According to r2SCAN molecular dynamics, the recoil ejection of Si(NH2) from the surface of restructured a-Si₃N₄ with NH₂ and NH (Si(NH₂) launched as a whole with 15.18 eV along the outward normal, its Si having 3 bonds to surface N and lying 2.25 Å below the outermost atom, 1.16 nm² surface cell, T = 0 K, single trajectory) (remark: a learned potential made the glass) has a normal kinetic energy of Si(NH₂) at 6.63 fs of 12.45 eV, a normal kinetic energy of Si(NH₂) at 14.79 fs of 7.36 eV, a normal kinetic energy of Si(NH₂) at 24.56 fs of 3.28 eV, a normal kinetic energy of Si(NH₂) at 43.01 fs of 1.05 eV, a normal kinetic energy of Si(NH₂) at 70.24 fs of 0.59 eV and a normal kinetic energy of Si(NH₂) at 97.23 fs of 0.58 eV.